Calculated properties

DFT-r2SCAN run on Rb2TiO3 (P-1) finished: volumetric mass density = 3.65 g/cm^3, cohesive energy = 5.01 eV atom⁻¹
the study of a defect (r²SCAN, against HSE06's band edges) run on Na8TiAs4 (Fd-3m), interstitial H finished: defect formation energy of interstitial hydrogen in the +1 charge state for E_F at the top of the valence band = 0.59 eV, ΔH_f of the defect at E_F = E_VBM + E_g/2 in its most favorable growth limit = 0.95 eV
DFT-r2SCAN run on Ba3Ga3PaGe2O14 (P321, No. 150) finished: magnetic moment per atom = 0.0 μB per atom
DFT-r2SCAN run on (001) Co7Zn4Si surface (Immm, No. 71) finished: work function = 4.6 eV
r²SCAN+rVV10 run on YZr2O5Cl (P-3m1, No. 164) finished: volume per atom = 14 Å3/atom
r²SCANh run on TlMg11Se4S8 (P1, No. 1) finished: volume per atom = 24 Å3/atom
DFT-r2SCAN run on MgTi7Al8 (I4/mmm) finished: modulus of rigidity (G) = 77 GPa, elastic modulus (E) = 188 GPa
DFT-r2SCAN run on Ni2Pt3Si3 (Pbam, No. 55) finished: formation energy from the elements = -0.4 eV atom⁻¹
DFT-r2SCAN run on (10-11) BaSrAlTaO6 surface (P63/mmc, No. 194) finished: surface energy = 1.6 J/m²
HSE06, as a correction to r²SCAN+rVV10 run on (100) rock-salt aluminum nitride surface, against: Si finished: HSE06 ionisation potential (IP) = 5.24 eV, depth of the HSE06 conduction band minimum below the vacuum level = -0.92 eV; vs experimental value: AlN (P63mc): ionisation energy 9.5 eV (air-exposed epitaxial film, unchanged after sputter and anneal, synchrotron ARUPS); AlN (wurtzite, P63mc): electron affinity 1.9 eV (298 K)
DFT-r2SCAN run on CoGa3O6 (P21/m, No. 11) finished: modulus of rigidity (G) = 86 GPa, elastic modulus (E) = 225 GPa
DFT-r2SCAN run on (13-41) AuGa31As8P24 surface (R3m, No. 160) finished: surface energy = 1.1 J/m²